Calculated properties

When HfZr2Ti3Nb3Ga3 (No. 35) is calculated with rVV10 (remark: doubtful: it includes the strain energy of another functional's geometry), the mixing energy relative to HfTiNbGa and ZrTiNbGa in the P4mm structure is 0.286 meV per atom.